LaPt10Bi (Pmmm) / DFT (r2SCAN) / calculated bandgap energy 0.00 eV
C13H19ClO4 (P21) / hybrid DFT (HSE06) / calculated bandgap energy 5.80 eV
cesium cerium telluride CsCeTe2 (R-3m) / hybrid DFT (HSE06) / calculated bandgap energy 2.23 eV
C8H18N10S2 (P-1) / hybrid DFT (HSE06) / calculated bandgap energy 3.33 eV
Ca2YbBN3 (P4/mmm) / hybrid DFT (HSE06) / calculated bandgap energy 0.00 eV
barium gallium antimonide Ba3GaSb (C2/m) / hybrid DFT (HSE06) / calculated bandgap energy 0.00 eV
lithium uranium vanadium selenide Li3U3VSe8 (R-3m) / hybrid DFT (HSE06) / calculated bandgap energy 0.65 eV
Ta-Rh compound TaRh8 (I4/mmm) / DFT (r2SCAN) / calculated bandgap energy 0.00 eV
Y6P2Se3S (C2/m) / hybrid DFT (HSE06) / calculated bandgap energy 0.00 eV
lanthanum palladium germanide La5Pd2Ge2 (Cmce) / DFT (r2SCAN) / calculated bandgap energy 0.00 eV
magnesium rhodium fluoride MgRhF6 (R-3) / hybrid DFT (HSE06) / calculated bandgap energy 2.19 eV
C8H8CoN4O2S2 (P21/c) / hybrid DFT (HSE06) / calculated bandgap energy 2.76 eV